Ga5ZnTi2 in Cmmm, no. 65 by hybrid DFT (HSE06) => computed electronic band gap 0.00 eV
HfWNbC3 in P3m1, no. 156 by DFT-PBEsol => average DOS within approximately ±0.2 eV of the Fermi level 0.467 states/eV per atom, Hill shear modulus 61.56 GPa, modulus of elasticity (Hill average) 168.7 GPa, second-order elastic constant C11 301.1 GPa, second-order elastic constant C12 177.3 GPa, second-order elastic constant C13 170.3 GPa
Bi3Nb2Ta in I41md, no. 109 by MACE-MPA-0 (machine-learned potential) => formation energy per atom 0.43 eV atom⁻¹
SnGe5 in Imm2, no. 44, biaxially strained by +3% in the (010) plane by PET-MAD-S 1.6 (machine-learned potential) (remark: without LO-TO splitting) => highest Γ-point phonon frequency 268 cm-1
SrAsH in P21/m, no. 11, biaxially strained by +0.8% in the (010) plane by hybrid DFT (HSE06) (remark: without LO-TO splitting) => highest Γ-point phonon frequency 2004 cm-1
yttrium oxytelluride (Y2O2Te) in I4/mmm, no. 139, biaxially strained by -0.8% in the (110) plane by DFT-PBEsol (remark: doubtful) => lattice thermal conductivity κ_L along c at room temperature 2.708 W/m-K
WV6O12 in R-3, no. 148 by DFT (r2SCAN) => net magnetization 0.63 μ_B/atom
Ru2VMg in P4/mmm, no. 123 by hybrid DFT (HSE06) => average DOS within approximately ±0.2 eV of the Fermi level 0.467 states/eV per atom, Fermi velocity averaged over the Fermi surface 5.065 10⁵ m/s